* dissociation of adsorbed cyclo[CH(SiI)CHCHCHCH] into adsorbed cyclo[CH(Si)CHCHCHCH] and adsorbed I on the Mo/Si-terminated tetragonal MoSi$_2$(110) slab: rev-vdW-DF2 (remark: not checked against measurements) ΔE$_{rxn}$ (species adsorbed separately) 0.30 eV
* dissociation of adsorbed CH$_3$O into HCHO* and H* on Al-terminated ZrAl$_3$(110) (D0₂₃ structure): r²SCAN+rVV10//rev-vdW-DF2 (remark: not checked against measurements) ΔE$_{rxn}$ (species adsorbed separately) 0.98 eV
* splitting of CHCCHC* into CCHC* and CH* on the (111) face of iridium with preadsorbed oxygen at 5.8 × 10¹⁴ cm⁻², 1.03 nm² cell: r²SCAN+rVV10//rev-vdW-DF2 (remark: not checked against measurements) ΔE$_{rxn}$ (species adsorbed separately) 0.01 eV
* Ge(111) capped by a monolayer of Cl, one on each topmost Ge, etch step (*Ge)GeCl3 + *Ge-Cl → *Ge-*Ge + GeCl4(g), where the two that stay were already bonded before the step (GeCl4 leaving, with a neighbour's Cl; once the site has reacted with 2 HCl), 1.25 nm² cell: r²SCAN+rVV10 (remark: this method missed its lab check on desorption; includes the strain of a crowded layer) reaction energy to the separated products 0.26 eV
* the reaction CHCHCHCHCH* → CHCHCH* + C2H2* on Al-terminated NiAl(100): r²SCAN+rVV10//rev-vdW-DF2 (remark: not checked against measurements) ΔE$_{rxn}$ (species adsorbed separately) -0.75 eV
* bond-breaking step that turns adsorbed CH$_3$CHCHC into adsorbed CH$_2$CHCHC plus hydrogen adatom on Al/Ru-terminated RuAl(110): RPBE//rev-vdW-DF2 (remark: not checked against measurements) ΔE$_{rxn}$ (species adsorbed separately) 0.10 eV
* scission of surface-bound CHCHCCHCHCHCO into surface-bound CHCHCHCCHCH and CO on Rh(100): rev-vdW-DF2 (remark: not checked against measurements) ΔE$_{rxn}$ (species adsorbed separately) -0.27 eV
* fluorinated β-Ga$_2$O$_3$(010) with 11.6×10¹⁴ F/cm², ligand transfer F* + SiBr(CH3)3 → Br* + SiF(CH3)3, which hands Br to a top Ga atom (originally bonded to 3 F and 2 O), 1.37 nm² cell: RPBE//r²SCAN+rVV10 (remark: not checked against measurements; the ligand ends on another atom; the surface is metastable, as it has a lower form) energy of the separated products relative to the most strongly bound state found -0.09 eV
* reaction CO* → C* + O* on Al/Co-terminated CoAl(110) precovered with 6.6 AlCl per nm², 0.91 nm² cell: r²SCAN+rVV10//rev-vdW-DF2 (remark: not checked against measurements; the slab's lower magnetic state isn't used) ΔE$_{rxn}$ (species adsorbed separately) 0.44 eV
* amorphous Ta$_2$O$_5$ surface with an OH density of 4.7 nm⁻², reaction O-H* + O-Ta(NMe2)4* → (O)2Ta(NMe2)3* + HNMe2 (later ligand exchange; following O-H* + Ta(NMe2)5 → O-Ta(NMe2)4* + HNMe2; the grafted Ta is bonded to one O and one OH of the surface), 1.27 nm² cell: rev-vdW-DF2//r²SCAN+rVV10 (remark: not checked against measurements; one patch of a glass that a learned potential made) reaction energy to the separated products 0.03 eV, E$_{rxn}$ to the isolated products, best site sampled -0.24 eV, ΔE$_{rxn}$ (adsorbed products, before desorption) -0.90 eV, energy of desorption of the gaseous product 0.93 eV
* hydroxylated wurtzite ZnO(0001), with 5.6 bridging OH per nm², reaction O-SnI3* + H2O → O-SnI2(OH)* + HI (co-reactant's ligand exchange; following O-H* + SnI4 → O-SnI3* + HI; the grafted Sn is bonded to two O of the surface; one surface proton has also moved), 1.08 nm² cell: HSE06-D3(BJ)//r²SCAN+rVV10 (remark: not checked against measurements; other bonds change too; the polar slab has an unscreened field) reaction energy ΔE, separated reactants → separated products 1.49 eV, reaction energy ΔE, separated reactants → adsorbed products (before desorption) 0.92 eV, energy of desorption of the gaseous product 0.57 eV
* H-covered (0001) surface of 4H-SiC, reaction SiH2(g) + H* → SiH3* (insertion in a surface bond) at a surface Si atom, 0.98 nm² cell: ωB97M-V//r²SCAN+rVV10 (remark: not checked against measurements; a structure isn't fully relaxed) ΔE$_{rxn}$ from the separated reactants to the product, at the most favourable site found -2.40 eV
* breakdown of Hf(NH)Br$_3$ already adsorbed on Hf/N-terminated HfN(100) into HfBr$_3$* and NH*: r²SCAN+rVV10//rev-vdW-DF2 (remark: this method puts whole depositions too far uphill) ΔE$_{rxn}$ (species adsorbed separately) 2.19 eV
* a-SiOCN containing 11 at.% H (Si$_{40}$O$_{40}$N$_{18}$C$_{10}$H$_{14}$ cell), reaction Si-C + HBr → Si-Br + H-C of one molecule with one Si-C bond, at one 1.84 Å bond picked as typical, with the attacked Si bonded to 1 O and 3 C, and the leaving C to 2 H and 2 Si at angles of 105°, 109° and 114° to the bond: rev-vdW-DF2 on r²SCAN+rVV10 geometries (remark: the same calculation in r2SCAN+rVV10 missed its lab check on reaction energies; the glass is a bond-switching model) reaction energy ΔE referenced to the isolated molecule and the bare glass, negative if favorable 0.79 eV
* surface reaction Al(Me-amd)* ⟶ Al* + Me-amd* on a Co(0001) slab, Me-amd: N,N'-dimethylacetamidinate: rev-vdW-DF2 (remark: this method puts whole depositions too far uphill) ΔE$_{rxn}$ (species adsorbed separately) 0.80 eV
* the reaction SiH4* + Br* → SiH3* + HBr* on Si-terminated Mo5Si3(110): rev-vdW-DF2 (remark: not checked against measurements) ΔE$_{rxn}$ (species adsorbed separately) 1.30 eV